A vacancy of In next to interstitial H in bixbyite In2O3 in Ia-3 (charge -1, spin 1/2, on the In site with 6 O at a mean 2.19 Å, about C1 symmetry, nucleus: In with 6 O at 2.13 to 2.25 Å, 2.25 Å from the atom with the most spin) was studied in HSE06 (remark: this charge is never the stable one; the isotropic part lacks core polarization), where its isotropic hyperfine coupling constant a$_{iso}$ for ¹¹⁵In equals -66.6 MHz and its anisotropic ¹¹⁵In hyperfine interaction constant b (A∥ = a + 2b) equals -2.42 MHz.

aqueous [Ru(C5H7O2)(H2O)4]⁺ (octahedral, singlet, ligand bound by 2 carbonyl O; ligand, in any protonation state: acetylacetonate) was studied in ωB97M-V/SMD//B3LYP-D4 with no outer waters (remark: a structure keeps a stray imaginary mode), where its highest occupied orbital eigenvalue ε$_H$ equals -7.694 eV, its lowest virtual orbital energy ε$_L$ (possibly a diffuse state) equals 0.503 eV, its Gibbs energy of solvation in a continuum solvent equals -301.8 kJ/mol and its μ (center-of-mass origin) equals 8.89 D.

The reaction Ge-H* + PH3 → Ge-PH2* + H2 on Ge(100)-(2×1) with two H per dimer, one on each dimer atom (surface cell area 1.28 nm²) was studied in r2SCAN+rVV10 (remark: this method missed its lab check on barriers), where its E$_{TS}$ − E$_{IS}$, with the adsorbed state as initial state (IS) equals 2.11 eV and its TS energy relative to separated reactants equals 1.88 eV.

Within optB88-vdW//r2SCAN+rVV10, the reaction O-[C3H9Si]* + MoO2Cl2 → O-MoOCl2(O[C3H9Si])* at a full inhibitor layer of (dimethylamino)trimethylsilane (bound by SiMe3(NMe2) + H* → SiC3H9* + C2H7N; 2.7 per nm²), less one molecule per cell, on a-MoO$_3$ with 4.1 OH/nm² (Mo native oxide model) (surface cell area 1.46 nm²) (remark: not checked against measurements; one patch of a glass that a learned potential made) is found to have a ΔE$_r$ for forming the adsorbed products from the non-interacting reactants of -0.13 eV.

Within LAK ΔSCF on r2SCAN geometries, the nearest metal to an H on metal at an O vacancy holding one H (charge -1; with two electrons trapped on metals) in a-In–Ga–Zn–O with cation ratio In:Ga:Zn = 1:1:2 (remark: not checked against measurements; a learned potential made the glass; most sites may ionize in a larger cell; some sites include a lasting rearrangement of the glass; most sites are probably less stable than at charge +1) is found to have a site-to-site variation (1σ) in the Ga 2p core-level shift across the 5 sites where the atom in question is Ga of 0.25 eV.

Within r2SCAN+rVV10 with HSE06 band edges, a strontium substitutional on molybdenum in 2H-MoS$_2$ in P6$_3$/mmc, No. 194 (remark: a further charge may be stable) is found to have a maximum stable charge state of 0.00 e.

A cobalt substitutional on gallium in monoclinic Ga$_2$O$_3$ (charge-state-specific ground-state geometry) was studied in HSE06 (remark: the supercell may bias an open shell's anisotropy; not checked against measurements), where its min eig(P$_{ij}$), elastic dipole tensor, q = -1, E$_F$ − E$_{VBM}$ = 0 (positive for expansion) equals 3.9 eV, its median eigenvalue of P$_{ij}$ for q = -1 and E$_F$ = E$_v$ (positive = lattice expansion) equals 4.3 eV and its largest principal value of the elastic dipole tensor in charge state -1 with the Fermi level at the VBM (positive for lattice expansion) equals 5.3 eV.

a freestanding (101)-oriented tetragonal Hf$_{0.5}$Zr$_{0.5}$O$_2$ (P42/nmc) thin film with a thickness of 6 cation layers (indexed on a 3.6 × 3.6 × 5.2 Å cell, Hf and Zr in alternate planes, bare, doped with 1 Sr for Hf and 1 O vacancy per 45 Å² cell, dopants in the middle layers) was studied in PBEsol on r2SCAN+rVV10 geometries (remark: not checked against measurements; the doped film is only metastable), where its solution energy with chemical potentials set by B1 SrO and m-HfO$_2$ equals 1.130 eV per Sr and its magnitude of the doping-induced change in the vacuum-level step equals 0.12 eV.

A Ga atom (bonded to 5 O; 3.78 Å from the defect) at an O vacancy (charge +2; the missing O was bonded to 1 Ga and 3 Zn; nearest metals Ga at 2.5 Å, Zn at 2.6 Å, Zn at 2.7 Å, Zn at 2.8 Å and Ga at 3.6 Å) in amorphous GaZnO_x (Ga/Zn = 1/1) was studied in r²SCAN (remark: such values missed their lab check; a learned potential made the glass; includes a lasting rearrangement of the glass), where its ⁷¹Ga quadrupolar coupling constant C_Q equals 13.1 MHz and its EFG tensor asymmetry equals 0.53.

Within CCSD(T)//ωB97X-D3(BJ), the gas-phase ion-pair formation e⁻ + TiH4 → TiH3⁺ (rearranged) + H⁻ + e⁻ (remark: not checked against measurements) is found to have a thermodynamic threshold energy at 0 K of 8.89 eV.

Within HSE06 on r2SCAN geometries, interstitial Na atom at a coherent twin interface on the (111) plane of C in Fd-3m, No. 227 (in the q = +1 charge state) (remark: not checked against measurements) is found to have an E$_{seg}$ at the most favorable fault site, negative for attraction to the fault of -3.059 eV.

monoclinic (P21/c) ZrO2 with Al on 6.25% of the cation sites and compensating vacancies on 1.56% of the O sites (clamped to the polar phase's (001) plane at +1% biaxial strain, in its own lowest orientation, one quasi-random Zr30Al2O63 cell) was studied in r2SCAN+rVV10, where its calculated density equals 5.710 g/cm^3 and its effective IR-active phonon frequency equals 356 cm⁻¹.

H2S adsorbed on bare β-Si3N4(0001) (coverage 0.67 per nm², reacted: split into SH (on Si) and H (on N), 1 S-H bond opened) was studied in RPBE-D3//r2SCAN+rVV10 (remark: not checked against measurements; the surface is metastable, as it has a lower form; other products may be lower), where its E$_{ads}$ for reactive adsorption from the gas phase (negative if exothermic) equals -3.03 eV.

Within r²SCAN, a Ga atom (bonded to 4 O; to 5 O without the defect; 2.38 Å from the defect) at an O vacancy (charge 0; the missing O was bonded to 1 In and 2 Ga; nearest metals Ga at 1.7 Å, In at 1.9 Å, Ga at 2.4 Å, In at 3.3 Å and Ga at 3.4 Å) in amorphous InGaZnO$_4$ cooled from the melt at 3 K/ps (remark: such values missed their lab check; a learned potential made the glass) is found to have a ⁷¹Ga quadrupolar coupling constant C_Q of -22.6 MHz and an EFG tensor asymmetry of 0.67.

the reaction Si2H6* → 2 SiH3* on Si-terminated CoSi2(111) precovered with 1.8 PF3 per nm² (supercell area of 1.12 nm²) was studied in RPBE//rev-vdW-DF2 (remark: the reactant is unbound in this method, so this means little), where its E$_a$ from the adsorbed reactant equals 1.16 eV.

Within r2SCAN+rVV10, silicon-doped HfO$_2$ in the polar Pca2_1 phase, Si on 6.25% of cation sites ((111) layer under equibiaxial strain of -1%, one Hf$_{30}$Si$_2$O$_{64}$ special quasi-random cell, domain-wall-free switching through Pbcm with oxygen displaced across the cation layers) is found to have a V‡ per cation site of 32.12 Å^3 and a theoretical band-gap energy (at the transition state) of 4.68 eV.

Within r2SCAN+rVV10, the reaction O-H* + Hf(MeCp)2Me(OMe) → O-Hf(MeCp)2(OMe)* + CH4 (Hf(MeCp)2Me(OMe) = methoxo(methyl)bis(methylcyclopentadienyl)hafnium) at a full inhibitor layer of trimethoxy(propyl)silane (bound by Si(nPr)(OMe)3 + H* → SiC5H13O2* + CH4O; 2.5 per nm²), less one molecule per cell, on amorphous HfO2 with 6.7 OH per nm² (1.19 nm² cell) (remark: not checked against measurements; a spectator ligand has slipped on or left its metal; one patch of a glass that a learned potential made) is found to have a TS energy relative to separated reactants of 0.95 eV, an E$_{TS}$ − E$_{IS}$, with the adsorbed state as initial state (IS) of 2.05 eV and an E$_{TS}$(inhibited) − E$_{TS}$(uninhibited), each at its best site of 1.57 eV.

gaseous CoH (name: cobalt monohydride) was studied in ωB97M-V//ωB97X-D3(BJ), where its Co(3d) character of the hole left by vertical ionisation equals 53 %, its Co(4s) character of the hole left by vertical ionisation equals 45 % and its hole-orbital RMS radius (vertical ionisation) equals 1.3 Å.

the MoSi$_2$(10-11) surface reaction SiBrI$_3$* → SiBrI$_2$* + I* (hexagonal crystal structure, Si-terminated slab) was studied in rev-vdW-DF2 (remark: this method missed its lab check), where its E$_a$ from the adsorbed reactant equals 0.44 eV and its transition-state energy relative to the gas-phase reactant equals -0.29 eV.

A hydrogen substitutional on carbon in zinc-blende SiC (defect charge +1, off-center H resembling an interstitial next to a vacancy, scattering by free carriers excluded, 1e20 defects per cm³) was studied in r2SCAN + T-matrix and Boltzmann transport (remark: this method missed its lab check on dopants that give free carriers; may not be converged in the phonon mesh), where its κ$_L$ (300 K, defect mass perturbation only) equals 480 W/m-K.

Within DD-RSH-CAM, Cr on Zr's site in monoclinic ZrO2 in P21/c is found to have a Cr–O nearest-neighbour bond length for charge -1 of 1.93 Å, an off-center displacement of Cr (charge state -1) of 0.27 Å, a Cr–O nearest-neighbour bond length for charge -2 of 2.00 Å and an off-center displacement of Cr (charge state -2) of 0.49 Å.

Within rev-vdW-DF2, gaseous Ti(C9H7)(NMe2)Cl2 (C9H7 has SMILES c1cc[c-]2cccc2c1) (from the crystal with space group P212121, 4 formula units per primitive cell) is found to have a dipole moment μ of 3.74 D, a mean r(Ti–Cl) of 2.264 Å, a mean r(Ti–N) of 1.891 Å and a mean r(Ti–C) of 2.393 Å.

$\mathrm{O_{i}}$ diffusion in ruthenium silicide RuSi in Pm-3m, No. 221 (highest-energy TS for 3D migration, O coordination: 1 Si + 2 Ru) was studied in r²SCAN, where its q$_{Bader}$(O) equals -1.47 e and its O Bader volume equals 8.4 Å^3.

Within LAK on r2SCAN geometries, an O atom (bonded to 3 In at 2.05 to 2.21 Å) in amorphous In-Ga-Zn oxide (In:Ga:Zn = 3:1:1) (defect-free, quenched sample 1) (remark: such values missed their lab check; a learned potential made the glass) is found to have an electric quadrupole coupling constant C_Q of the O-17 nucleus of 3.52 MHz.